DFT results

formula	space group	functional	result	measured
ScZrB2C	R3m	DFT (r2SCAN)	calculated density 4.96 g cm⁻³; energy relative to competing phases 85 meV/atom; electronic density of states at the Fermi level N(EF) 0.26 per eV per atom	-
MgGe2As2S2	R-3m	r2SCAN+rVV10	calculated density 4.11 g cm⁻³; energy relative to competing phases 13 meV/atom; cohesive energy (E_coh) 3.78 eV atom⁻¹	-
Li2Rh3PdBi3	P63/mcm	r2SCAN+rVV10	calculated density 11.13 g cm⁻³; energy relative to competing phases 65 meV/atom; cohesive energy (E_coh) 3.91 eV atom⁻¹; electronic density of states at the Fermi level N(EF) 0.24 per eV per atom	-
KBa2Bi3O9	P-3m1	hybrid DFT (HSE06)	calculated density 7.57 g cm⁻³	-
KNa2BO3	Pmmn	DFT (r2SCAN)	calculated density 2.58 g cm⁻³; energy relative to competing phases -20 meV/atom; cohesive energy (E_coh) 4.68 eV atom⁻¹	-
Rh2CoGa	I4/mmm	DFT (r2SCAN)	calculated density 10.53 g cm⁻³; cohesive energy (E_coh) 4.98 eV atom⁻¹	-
antiperovskite SrPt3P	-	DFT (r2SCAN)	calculated density 12.68 g cm⁻³; energy relative to competing phases -23 meV/atom; cohesive energy (E_coh) 5.38 eV atom⁻¹; electronic density of states at the Fermi level N(EF) 0.44 per eV per atom	-
ordered Sr0.5Ca0.5AlGe	P-6m2	DFT-PBEsol	calculated density 3.90 g cm⁻³; electronic density of states at the Fermi level N(EF) 0.30 per eV per atom	-
TlAlO2	I-42d	DFT (r2SCAN)	calculated density 7.21 g cm⁻³; energy relative to competing phases 16 meV/atom; cohesive energy (E_coh) 5.15 eV atom⁻¹	-
LiBa2CuAs2	P-6m2	DFT (r2SCAN)	calculated density 5.27 g cm⁻³; energy relative to competing phases 26 meV/atom; cohesive energy (E_coh) 3.57 eV atom⁻¹	-
matlockite-type BaClF	-	r2SCAN+rVV10	calculated density 4.63 g cm⁻³; energy relative to competing phases -59 meV/atom; cohesive energy (E_coh) 5.18 eV atom⁻¹	density 4.51 g/cm³ (tetragonal, 291 K)
La2ThAl	Cmcm	DFT (r2SCAN)	calculated density 7.41 g cm⁻³; energy relative to competing phases 79 meV/atom; cohesive energy (E_coh) 4.52 eV atom⁻¹; electronic density of states at the Fermi level N(EF) 1.06 per eV per atom	-
Y2CF2	P-3m1	DFT (r2SCAN)	calculated density 5.15 g cm⁻³; energy relative to competing phases -105 meV/atom; cohesive energy (E_coh) 6.23 eV atom⁻¹	-
MoNiP2	P63/mmc	DFT-PBEsol	calculated density 6.85 g cm⁻³; electronic density of states at the Fermi level N(EF) 0.27 per eV per atom	-
Mn3NiH	P-4m2	DFT (r2SCAN)	calculated density 6.87 g cm⁻³; energy relative to competing phases 70 meV/atom; cohesive energy (E_coh) 3.40 eV atom⁻¹; electronic density of states at the Fermi level N(EF) 0.56 per eV per atom	-
La2Cu3Hg6Cd8	R-3m	DFT (r2SCAN)	calculated density 10.61 g cm⁻³; cohesive energy (E_coh) 1.81 eV atom⁻¹; electronic density of states at the Fermi level N(EF) 0.403 per eV per atom	-